Calculated properties

According to r²SCAN on r²SCAN+rVV10 geometries, the reaction Si-N + CH3OH → Si-OCH3 + H-N of one molecule with one Si-N bond in SiOCN (amorphous, 11 at% H, model formula Si40O40N18C10H14) (one typical site, r(Si–N) = 1.72 Å, CN of attacked Si = 2 O + 2 N, CN of leaving N = 3 Si, θ(Si–N–Si) = 122°, 127° from the reacting bond) (remark: not checked against measurements; the glass is a bond-switching model) has an energy of the molecule beside the bond before it reacts (relative to the free gas and the empty glass) of 0.17 eV. At the HSE06 on r²SCAN geometries level, an O atom (bonded to 3 Ga; to 2 Ga and 1 Zn without the defect; 3.67 Å from the defect) at an O vacancy holding one H (charge -1; as H on metal; the missing O was bonded to 2 Ga and 2 Zn; nearest metals Ga at 1.8 Å, Zn at 2.1 Å, Zn at 2.1 Å, Ga at 2.4 Å and Ga at 3.3 Å) in amorphous Ga-Zn mixed oxide with a molar Ga-to-Zn ratio of 2:1 (remark: such values missed their lab check; a learned potential made the glass; metals trap two of the electrons; includes a lasting rearrangement of the glass) shows a quadrupole coupling C_Q of ¹⁷O of -3.61 MHz. According to r²SCAN+rVV10, the polar Pca2₁ phase of ZrO2 with 6.25 cat.% Lu and compensating vacancies on 1.56% of O sites ((111) epitaxial film, biaxial strain of 0%, alloy modelled by one Zr30Lu2O63 SQS, spatially uniform switching by oxygen transit through the metal planes, via Pbcm) (remark: not checked against measurements) has a switching barrier of 138.5 meV per formula unit, an energy of the reversed state relative to the start, with the dopants left in place of 1.9 meV per formula unit, a spontaneous polarization (half the charge switched along c) of 66.3 μC/cm² and a spontaneous polarization (normal to the film) of 38.6 μC/cm². According to DD-PBE0 on HSE06 geometries, a silicon–titanium defect pair (Si_N–Ti_Si) in beta-Si3N4 (charge +2, spin 3/2, on the N site with 3 Si at a mean 1.74 Å, about Cs symmetry, nucleus: Si with 4 N at 1.72 to 1.79 Å, 3.5 Å from the atom with the most spin, mean of 2 alike) (remark: the ground state is unsure; the isotropic part lacks core polarization) has an isotropic ²⁹Si hyperfine coupling a of -5.47 MHz and an axial ²⁹Si hyperfine coupling b (A∥ = a + 2b) of -0.48 MHz. At the LC-ωPBE-D3(BJ)/SMD//B3LYP-D4 level, the aqueous cleavage of the Si-B bond of SiH2(OH)-BH3⁻ (a cluster model of boron-doped silicon) by F⁻ with NH4⁺ (1 M pre-complexed etchant, +3 explicit H2O, direct reaction, no adduct formed) (remark: this method missed its lab check) shows a Gibbs energy of the reactant complex relative to the separated reactants (25 °C) of 26.7 kJ/mol, a Gibbs energy of the first transition state relative to the separated reactants (2 H transfers, 25 °C) of 126.2 kJ/mol, a Gibbs energy of the first intermediate relative to the separated reactants (with the bond whole, 25 °C) of 63.5 kJ/mol, a Gibbs energy of the second transition state relative to the separated reactants (2 H transfers, 25 °C) of 72.3 kJ/mol, a Gibbs energy of the second intermediate relative to the separated reactants (with the bond whole, 25 °C) of 58.6 kJ/mol and a Gibbs energy of the third transition state relative to the separated reactants (Si-F forms and Si-B breaks, 25 °C) of 69.8 kJ/mol. According to HSE06 hybrid DFT, molybdenum on the aluminum site (Mo_Al) in α-Al2O3 [R-3c, No. 167] (net magnetization 3 μB (q = 0), 2 μB (q = -1)) has a mass-weighted displacement ΔQ between the charge states (0/-1) of 1.28 amu^½ Å and a largest displacement of an atom between the charge states (0/-1) of 0.10 Å. According to HSE06 hybrid DFT, a lanthanum–tungsten defect pair (La_Hf–W_Hf) in monoclinic HfO2 [P21/c, No. 14] (minimum-energy configuration at every charge state) (remark: the supercell may bias an open shell's anisotropy; not checked against measurements) has a lowest principal value of the elastic dipole (positive if it expands the crystal) (charge -1, Fermi level at the valence band top) of 11.9 eV, a middle principal value of the elastic dipole (positive if it expands the crystal) (charge -1, Fermi level at the valence band top) of 14.2 eV and a highest principal value of the elastic dipole (positive if it expands the crystal) (charge -1, Fermi level at the valence band top) of 21.5 eV. At the PBEsol ΔSCF on HSE06 geometries level, an N atom (bonded to 3 Ga at 1.86 to 2.02 Å and 1 Al at 1.91 Å; 3.2 Å from the defect's centre; 6.0 Å into the Al0.25Ga0.75N from the interface at the Ga face (0001) of GaN) at an N vacancy (charge +3; 6.1 Å into the Al0.25Ga0.75N from the interface at the Ga face (0001) of GaN) in a stack of pseudomorphic Al0.25Ga0.75N on GaN(0001) (remark: atoms' shifts narrowly missed their lab check; one small model of the interface; the alloy is an ordered stand-in) shows a core-level N 1s binding-energy shift (relative to the same atom without the defect) of 1.16 eV, an initial-state part of the N 1s shift (relative to the same atom without the defect) of 1.31 eV and a final-state (screening) part of the N 1s shift (relative to the same atom without the defect) of -0.15 eV. According to DLPNO-CCSD(T)/CBS//B3LYP-D4 plus ωB97M-V/SMD solvation, the Si–H bond-breaking reaction of SiGe with HF in aqueous media (cluster model: SiH(GeH3)(OH)–H) (explicit solvation by 3 further H2O, 1 mol dm⁻³ etchant, by an associative mechanism) (remark: this method missed its lab check) has a Gibbs energy barrier at 25 °C (largest rise from the reactants or any minimum reached first) of 76.4 kJ/mol and a log10 of the Eyring rate per bond in s⁻¹ (25 °C, 1 mol/L of etchant) of -0.6. At the r²SCAN+rVV10 level, a Mo atom (in Cl2MoO2; bonded to 2 O and 2 Cl, and to Cl of the surface) of reacted MoO2Cl2 (turned into Cl3MoO2 (with Cl from the slab, on Si)) on dimerized (100) surface of Si0.5Ge0.5 with (2×1) periodicity and one chlorine atom adsorbed on each dimer atom (surface coverage 0.82 nm⁻²) (remark: one random arrangement of the alloy; other products may be lower) shows a shortest bond length Mo-O of 1.65 Å, a longest bond length Mo-O of 1.89 Å, a shortest bond length Mo-Cl of 2.26 Å, a longest bond length Mo-Cl of 2.29 Å, a bond length Mo-Cl (to the surface) of 2.36 Å and a height above the adsorbate-free surface's top heavy atom of 1.0 Å. At the TASK level, interstitial O near the interface of SiO2 on Si0.75Ge0.25(001) strained to Si (0.1 Å into Si0.75Ge0.25 from interface 1, Si coordination 2 (charge 0) and 2 (charge -2)) (remark: one site in one model; one charge is only metastable; its rebonding leaves an atom further out short of a bond; the same calculation in HSE06 missed its lab check) shows a transition level above valence band of Si0.75Ge0.25 (0/-1) of 3.48 eV and a transition level above valence band of Si0.75Ge0.25 (0/-2) of 2.07 eV. At the PBEsol ΔSCF on r²SCAN+rVV10 geometries level, a C atom (in C3H9O4Si; bonded to 2 H, O and C) of the adsorbed product of the step O-SiHMe(OEt)* + O3 → O-SiH(OEt)(OOOMe)* (earlier: SiHMe(OEt)2 binds at O-H and loses OEt as EtOH) on hydroxylated α-cristobalite SiO2(101) (single silanols, 4.9 OH/nm²) (surface coverage 0.61 nm⁻²) (remark: not checked against measurements; the product may have lower forms) shows a core-level C 1s binding-energy shift (relative to C bonded to 2 H, O and C in gaseous SiHMe(OEt)2) of 0.12 eV. At the DD-PBE0 on HSE06 geometries level, Hf on Y's site next to N on O's site in cubic Y2O3 [Ia-3] (charge -1, spin 1/2, on the Y site with 6 O at a mean 2.28 Å, about C1 symmetry) shows a net spin on all the Hf atoms of 0.00 electrons, a net spin on all the N atoms of 0.00 electrons, a net spin on all the O atoms of 0.39 electrons and a net spin on all the Y atoms of 0.60 electrons. According to rev-vdW-DF2, the reaction CHCCHCHCHCCH* + O* → CHCCHCHCHCC* + OH* on Rh(100) (remark: this method missed its lab check) has an activation barrier from the separately adsorbed reactants of 1.34 eV. At the r²SCAN molecular dynamics level, the recoil ejection of Cu from the surface of bare Cu(100) surface (one run with a 6.872 eV kick on the outermost Cu, bonded to the surface by 8 Cu-Cu bonds, 25° from the outward normal at a random open azimuth, 1.01 nm² surface cell at 0 K) (remark: may be off, as the trajectory didn't conserve energy well) shows a kinetic energy of the Cu along the normal (at 117.27 fs) of 1.12 eV, a kinetic energy of the Cu along the normal (at 146.77 fs) of 0.80 eV and a kinetic energy of the Cu along the normal (at 177.78 fs) of 0.65 eV. According to r2SCAN meta-GGA, iron diffusing by the vacancy mechanism in NbB2 [P6/mmm, No. 191] (occupying the Nb lattice site, associated with a missing Nb atom) (remark: not checked against measurements; the ideal crystal is unstable in this method) has a solute-vacancy binding energy (positive if they attract) of 0.01 eV.